According to LAK ΔSCF on r2SCAN geometries, an O atom (of a hydroxyl; neighbours Zn at 2.02 Å (which has 4 O), Zn at 2.12 Å (4 O), In at 2.15 Å (5 O); H at 0.978 Å; 0.98 Å from the defect) at interstitial H (charge +1; as a hydroxyl; nearest metals Zn at 2.3 Å, Zn at 2.4 Å, In at 2.6 Å, Zn at 2.7 Å and Ga at 2.9 Å) in low-density a-InGaZnO4 (ρ = 4.75 g/cm³) (remark: a learned potential made the glass; without the cell's charged background, about 0.2 eV higher per unit of positive charge) has an oxygen 1s core-level binding energy minus its mean value in the film without defects of 1.87 eV.
According to r2SCAN-D4/SMD//B3LYP-D4 with no outer waters and a literature proton hydration energy, the aqueous half-reaction [MnCl3(H2O)3] + e⁻ ⇌ [MnCl3(H2O)2]⁻ + H2O (remark: the same calculation in ωB97M-V/SMD missed its lab check; the method's mean absolute error on like measurements is 0.26 V) has a standard reduction potential vs. SHE of 0.72 V.
According to DFT-r2SCAN, hcp Os (30-31)[1-210] symmetric tilt boundary (remark: this method missed its lab check) has a specific grain boundary energy of 2.16 J/m^2 and an excess volume per unit interface area of 0.20 Å.
According to r2SCAN+rVV10, polar o-Hf0.5Zr0.5O2 with 6.25% of the cations replaced by Sc and 1.56% of the O sites left vacant as compensation (stress-free, one quasi-random Hf15Zr15Sc2O63 cell, uniform polarization reversal with the polar and spacer layers swapping roles) has an average anion displacement relative to the cations of 0.540 Å and an effective anion charge averaged over the switching path of -1.96 e.
At the CCSD(T)//PBE0-D3(BJ) level, the gas-phase reaction WO2(NMe2)2 → WO2H(NMe2) + MeN=CH2 (remark: not checked against measurements) shows a ΔH^‡(298 K), single step of 209.3 kJ mol⁻¹.
According to PBEsol + Landauer transport, Cl solute at the fcc Cu Σ3 (111)[1-10] STGB (coherent twin) (substituting for Cu, 1.51 solute atoms per nm²) (remark: the same calculation in r2SCAN missed its lab check on pure metals' clean boundaries; the solute hardly binds there; the solute's site lies off the boundary plane; may not be converged) has a solute-induced increase in specific grain boundary resistance of 0.228 fΩ m², a RA product of 0.254 fΩ m², a mean electron reflectivity of 22.1 % and an area-normalised Landauer conductance, G/A of 0.8681 ×10¹⁵ S/m².
According to r2SCAN+rVV10//rev-vdW-DF2, NHN adsorbed on the Mo/N-terminated (001) surface of β-Mo2N (remark: the same calculation in rev-vdW-DF2 missed its lab check) has a formation energy referenced to gas-phase NH3 and H2 of 0.21 eV.
At the ωB97M-V//ωB97X-D3(BJ) level, gaseous Mg(NMe2) (name: (dimethylamido)magnesium) shows a Mg(3s) character of the hole left by vertical ionisation of 75 %, a N(2p) character of the hole left by vertical ionisation of 8 %, a N(2s) character of the hole left by vertical ionisation of 5 %, a residual weight of the vertically ionized orbital after projecting out the occupied free-atom shells of 11 % and a root-mean-square orbital radius r_rms of the electron removed by vertical ionization of 1.9 Å.
According to PBE0-D3(BJ)//ωB97X-D3(BJ), the gas-phase abstraction Ru(PhEt)(chd) + OH → Ru(cyclo[C(CHCH3)CHCHCHCHCH])(chd) + H2O (PhEt: ethylbenzene, chd: 1,3-cyclohexadiene) (remark: the same calculation in ωB97M-V missed its lab check on activation energies) has an enthalpy of the doublet transition state relative to the separated reactants at 298 K of -66.2 kJ mol⁻¹.
At the r2SCAN+rVV10 level, the reaction [C4H9O3P]H* + HfCl4 → [C4H9O3P]HfCl3* + HCl at a full inhibitor layer of butylphosphonic acid (bound by BuPO3H2 + OH* → PC4H10O3* + H2O; 5.4 per nm²) on OH-terminated amorphous Al2O3 (7.2 OH nm⁻²) (1.11 nm² cell) (remark: not checked against measurements; a product has no bond to the surface, and might desorb; one patch of a glass that a learned potential made; other bonds change too; the reference layer relaxed to a lower form; the slab has a lower form) shows a reaction energy from the separated reactants to the separated products of 0.45 eV.
According to LC-ωPBE, a Si-centred dangling bond with C₃ back-bonds near the nitrogen-incorporated SiO2/4H-SiC polar-face interfaces (0.7 Å into the 4H-SiC from interface 1, the Si face, (0001), of 4H-SiC against nitrided SiO2, total charge 0, reaction: Si• + H2O → Si-OH + H) (remark: one path at one site in one model; the bonds that change differ from those named; not checked against measurements) has a formation energy of the initial state from the neutral dangling bond and gas-phase H2O of 0.13 eV, an energy at the top of the minimum-energy path relative to the unreacted neutral dangling bond and isolated H2O of 1.19 eV and a FS energy referenced to the separated reactants, neutral dangling bond and gas-phase H2O of -0.03 eV.
According to PBEsol on HSE06 geometries, N on O's site next to P on Si's site in α-quartz SiO2 [P3221] (charge -1, spin 1/2, about C1 symmetry, nucleus: Si with 4 O at 1.61 to 1.62 Å, 3.03 Å from the atom with the most spin) (remark: this charge is never the stable one; the isotropic part lacks core polarization) has an isotropic hyperfine interaction with the ²⁹Si nucleus of -35.3 MHz and an axial spin-dipolar term b of the ²⁹Si A-tensor (A∥ = a_iso + 2b) of -1.21 MHz.
According to RPBE + transition-state theory with r2SCAN vibrations, TiSi2 (titanium disilicide) [Fddd] (0.2 at.% excess Ti, with a the shortest axis and c the longest) (remark: the same calculation in r2SCAN missed its lab check on diffusion in compounds; leaves out a mechanism that could be faster; a lower path may exist) has an activation energy for net-transport (non-tracer) diffusion of Si along the c axis at 300 °C of 2.23 eV, a log₁₀ of the c-axis Si diffusivity for net mass transport (not the tracer diffusivity) in cm²/s at 100 °C of -31.7, a log₁₀ of the c-axis Si diffusivity for net mass transport (not the tracer diffusivity) in cm²/s at 300 °C of -21.2 and a log₁₀ of the c-axis Si diffusivity for net mass transport (not the tracer diffusivity) in cm²/s at 400 °C of -18.3.
According to LAK on r2SCAN geometries, a Zn atom (bonded to 5 O at 2.00 to 2.16 Å) in amorphous InZnO_x (In/Zn = 1/3) (defect-free, quenched sample 2) (remark: such values missed their lab check; a learned potential made the glass) has a ⁶⁷Zn quadrupolar coupling constant C_Q of 19.1 MHz.
According to PBEsol on r2SCAN+rVV10 geometries, a substrate-free HfO2 film with a thickness of 8 cation layers, cut parallel to the (110) plane of the polar Pca21 crystal (polar axis c, with 3 × (O replaced by NH) on each face per 36 Å² cell) (remark: not checked against measurements; sensitive to the arrangement of H) has an unsigned vacuum potential jump ΔV_vac between opposite faces of 0.01 eV.
At the DFT-r2SCAN level, LaHg3 [P63/mmc] (r2SCAN structure) shows an areal ballistic conductance for transport normal to the (0001) plane of 0.487 ×10¹⁵ S/m², an areal ballistic conductance for transport normal to the (10-10) plane of 0.489 ×10¹⁵ S/m², an areal ballistic conductance for transport normal to the (11-20) plane of 0.498 ×10¹⁵ S/m² and an areal ballistic conductance for transport normal to the (10-11) plane of 0.485 ×10¹⁵ S/m².
According to DFT-r2SCAN, the Σ37 (743)[-111] symmetric tilt grain boundary in bcc Ta (remark: not checked against measurements) has a single-crystal cleavage work parallel to the boundary planes of 5.78 J/m^2.
At the r2SCAN + T-matrix and Boltzmann transport level, the O vacancy in cassiterite (tin dioxide) (charge +2, no free-carrier scattering, 1e20 defects/cm³) (remark: this method missed its lab check on dopants that give free carriers; the defect's scattering is probably a little low; a lower structure may have been missed; this charge state may not be the stable one) shows a mean phonon-defect scattering rate τ⁻¹ at a frequency of 1.5 THz of 2.2 ns⁻¹, a mean phonon-defect scattering rate τ⁻¹ at a frequency of 2 THz of 8.8 ns⁻¹, a mean phonon-defect scattering rate τ⁻¹ at a frequency of 3 THz of 56 ns⁻¹, a mean phonon-defect scattering rate τ⁻¹ at a frequency of 4 THz of 57 ns⁻¹, a mean phonon-defect scattering rate τ⁻¹ at a frequency of 6 THz of 77 ns⁻¹ and a mean phonon-defect scattering rate τ⁻¹ at a frequency of 8 THz of 85 ns⁻¹.
According to r2SCAN+rVV10//rev-vdW-DF2, the reaction TaF* → Ta* + F* on Si-terminated TaSi2(10-12) (remark: this method puts whole depositions too far uphill) has a reaction energy relative to isolated adsorbed species, without coadsorbate interactions of 1.44 eV.
According to transition-state theory with Eckart tunneling on CCSD(T)//ωB97X-D3(BJ), the gas-phase oxygen transfer MoOCl4 + CO → MoCl4 + CO2 (remark: the same calculation in ωB97M-V missed its lab check on rates; needs a change of spin, so may be far slower; a far lower saddle may exist; its basis overbinds saddles with such heavy atoms, so the barrier is probably too low) has a common logarithm of the limiting high-pressure second-order rate constant in cm³/(molecule·s) at 100 °C via the singlet pathway of -37.3, a common logarithm of the limiting high-pressure second-order rate constant in cm³/(molecule·s) at 200 °C via the singlet pathway of -32.3, a common logarithm of the limiting high-pressure second-order rate constant in cm³/(molecule·s) at 300 °C via the singlet pathway of -29.0 and a common logarithm of the limiting high-pressure second-order rate constant in cm³/(molecule·s) at 400 °C via the singlet pathway of -26.7.
According to vdW-DF2, trifluoroacetylacetone (enol) adsorbed on bare CoSi2(111), ending in a Si-Co-Si trilayer (coverage 0.91 per nm², intact) (remark: distant slab atoms move, so it may depend on the cell's size) has a shortest O_ads–Si_surf bond distance of 1.74 Å.
At the r2SCAN+rVV10 level, (1-ethyl-1,4-cyclohexadiene)(ethylbenzene)ruthenium adsorbed on hydroxylated monoclinic ZrO2(-111), with 4.5 bridging OH per nm² (1.33 nm² cell) shows a closest approach of the molecule's C to any surface Zr atom of 3.07 Å and a net charge of the adsorbed molecule by Bader charge analysis of 0.01 e.
At the r2SCAN+rVV10 level, the etch step *RuO3 + *Cl → RuO3Cl(g) (the Ru is an adatom, and takes Cl from the terrace) on Ru(0001) with its terrace covered by 1.0 Cl per nm² (1.01 nm² cell) (remark: not checked against measurements; a higher saddle may lie on the way; a lower path may exist; a structure isn't fully relaxed) shows a ΔE‡ of 1.07 eV and an energy barrier of the back reaction from the adsorbed products of 0.44 eV.
At the r2SCAN-D4//ωB97X-D3(BJ) level, the gas-phase ion-pair formation e⁻ + ReO2(OMe) → ReO2⁻ + OCH3⁺ (rearranged) + e⁻ (remark: not checked against measurements) shows a thermodynamic threshold energy at 0 K of 9.87 eV.